Within transition-state theory on HSE06-D3(BJ)//r²SCAN+rVV10, the reaction O-H* + Si(nPr)(OMe)3 → O-Si(nPr)(OMe)2* + MeOH (Si(nPr)(OMe)3 = trimethoxy(propyl)silane) on OH-terminated amorphous SiO2 (4.1 OH nm⁻²) (1.45 nm² supercell, gas pressure 10 Pa) (remark: r2SCAN+rVV10 missed its lab check on sticking probabilities; one patch of a glass that a learned potential made; the slab has a lower form) is found to have a log10 of the net rate per site in s⁻¹ at 150 °C, for this reaction in the absence of competing ones of -4.9, a log10 of the net rate per site in s⁻¹ at 250 °C, for this reaction in the absence of competing ones of -4.0, a log10 of the net rate per site in s⁻¹ at 350 °C, for this reaction in the absence of competing ones of -4.1 and a log10 of the net rate per site in s⁻¹ at 450 °C, for this reaction in the absence of competing ones of -4.1.